Calculated properties

## CaMgZnAl in F4̄3m, at 6 GPa
OFR2 results
cell volume per atom: 18.6 Å³ per atom

## ZrPt2In in Fm-3m
r2SCAN results
heat of formation: -0.92 eV/atom